[r2SCAN+SOC] HfZr3CN3 (P4mm), (110) surface, 11.4 Å film (remark: doubtful: it includes the strain energy of another functional's geometry): surface energy = 1.62 J/m2
[HSE06 hybrid DFT] Mg₂CdZnO₄ (I4̄2m, No. 121), (100) face, 4.7 Å film (remark: doubtful: it includes the strain energy of another functional's geometry): surface energy = 2.42 J/m2
[MACE-MPA-0 (machine-learned potential)] CsKPdH₂ (I4mm, No. 107), (110) face, 9.0 Å film: surface energy = 0.22 J/m2
[vdW-DF-C09] Ba₄P₂O (Cmce, No. 64), (110) face, 16.2 Å film (remark: doubtful: it includes the strain energy of another functional's geometry): surface energy = 0.85 J/m2
[HSE06 hybrid DFT] Ca2Au2AsSb (P3m1), (11-20) surface, 6.8 Å film (remark: doubtful: it includes the strain energy of another functional's geometry): surface energy = 0.54 J/m2
[PET-MAD-S 1.6+D3(BJ) (machine-learned potential)] RaAg₂SiSe₄ (I222, No. 23), (010) face, 10.9 Å film (remark: doubtful): surface energy = 0.47 J/m2
[SevenNet-l3i5 (machine-learned potential)] HoB₁₂ (Fm3̄m, No. 225), (001) face, 3.7 Å film: surface energy = 3.08 J/m2
[r2SCAN meta-GGA] V₂MoAu (P4/mmm, No. 123), (110) face, 11.0 Å film: surface energy = 2.14 J/m2
[HSE06 hybrid DFT] LaYBi (I4/mmm, No. 139), (100) face, 8.9 Å film (remark: doubtful: it includes the strain energy of another functional's geometry): surface energy = 0.85 J/m2
[r2SCAN meta-GGA] Pd4AuIn (C2/m), (010) surface, 7.8 Å film: surface energy = 1.53 J/m2
[DFT (PBEsol)] Hf₂Ni₂GaBi (I4̄2d, No. 122), (010) face, 8.5 Å film: surface energy = 1.88 J/m2
[SevenNet-0 (machine-learned potential)] Ca₂Mg₂Cu (R3̄m, No. 166), (112̄0) face, 5.2 Å film: surface energy = 0.41 J/m2
[MACE-MPA-0 (machine-learned potential)] YTiIr2Al (I-4m2), (100) surface, 4.0 Å film: surface energy = 1.44 J/m2
[PET-OMat-S (machine-learned potential)] CoNi (P6̄m2, No. 187), (112̄0) face, 6.1 Å film: surface energy = 2.51 J/m2
[r2SCAN meta-GGA] Ti₂TaW₂Mo₄ (C2/m, No. 12), (001) face, 13.4 Å film: surface energy = 2.69 J/m2
[HSE06 hybrid DFT] Al2BP2As (P3m1), (11-20) surface, 3.7 Å film (remark: doubtful: it includes the strain energy of another functional's geometry): surface energy = 0.66 J/m2
[HSE12s] Mo₂Rh₂Pt₅ (C2/m, No. 12), (001) face, 15.6 Å film (remark: doubtful: it includes the strain energy of another functional's geometry): surface energy = 3.12 J/m2
[r2SCAN meta-GGA] UHg₂ (P6/mmm, No. 191), (101̄0) face, 13.2 Å film: surface energy = 1.01 J/m2
[r2SCAN meta-GGA] MgHg₂S₃ (Cmc2₁, No. 36), (100) face, 18.4 Å film: surface energy = 0.23 J/m2
[r2SCAN meta-GGA] Au₂Ag₃ (R3̄m, No. 166), (101̄1) face, 9.9 Å film: surface energy = 1.05 J/m2
[AM05] CuBiO₂ (C2/m, No. 12), (010) face, 3.6 Å film (remark: doubtful: it includes the strain energy of another functional's geometry): surface energy = 0.30 J/m2
[PET-OMat-S (machine-learned potential)] BeTl₂SiTe₄ (I4̄2m, No. 121), (100) face, 8.3 Å film: surface energy = 0.12 J/m2
[r2SCAN meta-GGA] ScZn2 (P6/mmm), (11-20) surface, 6.4 Å film: surface energy = 1.65 J/m2
[HISS] Cd₂Zn₃S₄Se (Imm2, No. 44), (100) face, 5.9 Å film (remark: doubtful: it includes the strain energy of another functional's geometry): surface energy = 0.49 J/m2